Calculated properties

TiVO4(100) slab (Pmma), 5.7 Å film | r2SCAN+D3(BJ)-ATM | work function φ 4.8 eV
Cr3Fe3GeAs2(10-10) slab (P-62m), 15.3 Å film | r2SCAN (remark: doubtful) | work function φ 4.2 eV
Ta4CN(010) slab (C2/m), 9.3 Å film | HISS | work function φ 3.5 eV
Sr3BiS4(100) slab (I4/mmm), 12.0 Å film | PBEsol | work function φ 3.2 eV
SrPt2InSb(010) slab (P21/m), 9.0 Å film | HSE12s+SOC (remark: doubtful: the cells may differ in a second way, such as a distortion that only some of them made, so their differences needn't come from the stated change) | work function φ 3.9 eV
IrIn2(101) slab (I4/mcm), 12.8 Å film | HSE06 | work function φ 4.4 eV
AgCu3, (110) slab, about 8 Å thick ({100} on the underlying cubic axes), with In for the outermost Ag | HSE03 | work function φ 4.4 eV
Zr4AuGa(101) slab (P4/mcc), 8.4 Å film | r2SCAN | work function φ 3.6 eV
CaMg5Cu2(010) slab (Immm), 12.3 Å film | HSE06 | work function φ 3.4 eV
Co2Ge3, (010) film, about 10 Å thick, with Si for the outermost Ge | PBEsol | work function φ 4.6 eV
YRh2Ga2, (100) film, about 8 Å thick (on the ordered crystal's own axes), with Al for the outermost Ga | r2SCAN | work function φ 4.0 eV
Ba2AgCu(010) slab (P21/m), 6.9 Å film | r2SCAN+rVV10 | work function φ 2.5 eV
CaNi2Ga2, (100) film, about 8 Å thick, with Sr for the outermost Ca | HSE06 | work function φ 3.6 eV
Tl2HgSiTe4(001) slab (I-42m), 10.5 Å film | r2SCAN | work function φ 5.1 eV
MgScNi(001) slab (Cmcm), 3.8 Å film | HSE06 | work function φ 3.5 eV
nickel (Ni), (110) face, 6.1 Å film | PBEsol | work function φ 4.7 eV [experiment: work function = 5.04 eV (fcc, single crystal, (110) face, photoemission)]